DFT results

| formula | symmetry | functional | incompressibility [GPa] |
|---|---|---|---|
| Hf4CuGe (hafnium copper germanide) | I422 | DFT-r2SCAN | 132 |
| Zr-Ni-Sn compound Zr5NiSn3 | P63/mcm | DFT-r2SCAN | 117 |
| La-Ni-In compound La3Ni2In4 | C2/m | DFT-r2SCAN | 65 |
| AgTaP2O6(P2O7) | P212121 | DFT-r2SCAN | 36 |
| La2Pd4AgGe3 (lanthanum palladium silver germanide) | P-4m2 | DFT-r2SCAN | 114 |
| Y2Mn2Ge2C | C2/m | DFT-r2SCAN | 95 |
| Mg-Pt compound Mg3Pt | P63cm | DFT-r2SCAN | 76 |
| CaZn2Sb2 (calcium zinc antimonide) | P-3m1 | r2SCAN+rVV10 | 52 |
| Ni4Sn3Sb (nickel tin antimonide) | Pmm2 | DFT-r2SCAN | 127 |
| BaMnCr2O8 (barium manganese chromium oxide) | P-3m1 | r2SCAN+U | 62 |
| SrGa2P2 | R-3m | DFT-r2SCAN | 67 |
| Bi2NiMnO6 | P21/c | r2SCAN+U | 142 |